Calculated properties

Q: What does r2SCAN give for the CaY₄Pt₅ (101) surface in No. 123 (13.5 Å thick)?
A: The mean distance to the closest neighbouring atom is 2.867 Å, the film thickness t from the outermost nuclear positions is 12.59 Å and the minimum nearest-neighbour distance is 2.755 Å.

Task: estimate the HSE06 result for a (101)-oriented slab of V₈Sn (~12 Å thick ({310} of the parent cubic lattice), outermost Sn replaced by Ge).
Answer: computed band gap 0.00 eV